Computed values

CdHgSe2 in P3m1, (11-20) surface, 8.7 Å film; DFT (PBE) (remark: doubtful: it includes the strain energy of another functional's geometry); γ_surf: 0.15 J/m²
NbMo2 in Fmmm, (100) surface, 6.4 Å film; WC (remark: doubtful: it includes the strain energy of another functional's geometry); γ_surf: 3.61 J/m²
CuZrSi2 in P4/nmm, (100) face, film 7.4 angstroms in thickness; RPBE (remark: doubtful: it includes the strain energy of another functional's geometry); γ_surf: 1.76 J/m²
B20 CoSi in P213, (001) face, film 8.8 angstroms in thickness; PET-OMAD-S+D3(BJ) (machine-learned potential); γ_surf: 3.10 J/m²
vacancy-ordered double perovskite PtK2Br6 in Fm-3m, (111) face, film 6.1 angstroms in thickness; PET-OMat-S (machine-learned potential); γ_surf: 0.03 J/m²
MgCaSi in Pnma, (010) face, film 8.8 angstroms in thickness; DFT-LDA (remark: doubtful: it includes the strain energy of another functional's geometry); γ_surf: 1.11 J/m²
WTa in Cmmm, (100) face, film 6.4 angstroms in thickness; MACE-MPA-0 (machine-learned potential); γ_surf: 3.36 J/m²
ZnYAsO in P4/nmm, (100) face, film 7.9 angstroms in thickness; DFT-LDA (remark: doubtful: it includes the strain energy of another functional's geometry); γ_surf: 1.21 J/m²
w-BN in P63mc, (10-10) surface, 4.4 Å film; non-SCC DFTB+LJ (tight binding); γ_surf: -1.21 J/m²
Ba4BiSb in I4mm, (100) surface, 5.3 Å film; DFT (PBE); γ_surf: 0.28 J/m²
ZnLiKS2 in I-4m2, (100) face, film 7.8 angstroms in thickness; PET-OMAD-S (machine-learned potential); γ_surf: 0.44 J/m²
K2CdZnBi2 in P-6m2, (11-20) surface, 9.6 Å film; PBE+D4 (remark: doubtful: it includes the strain energy of another functional's geometry); γ_surf: 0.38 J/m²